SevenNet-0 (machine-learned potential) gives NaPb2Se6I (No. 225) a V/N of 29 Å³/atom. bond-order (force field) predicts that Cd3SeTe2 (No. 5) ((001) biaxial strain, ε = -1.5%) (remark: doubtful: it relaxed to a cell whose proportions differ from the given one's by over 8%) has a strain energy per atom of 1.656 meV/atom and an average in-plane normal stress (+ tensile, − compressive) of -0.689 GPa. CHGNet 0.3.0 (machine-learned potential) predicts that CuPt-ordered In2AsSb ((10-10) biaxial strain, ε = -0.75%) has a V/N of 33 Å³/atom. optB86b-vdW predicts that Ge3C (No. 11) (remark: doubtful: it includes the strain energy of another functional's geometry) has a ΔEf of 0.8 eV atom⁻¹.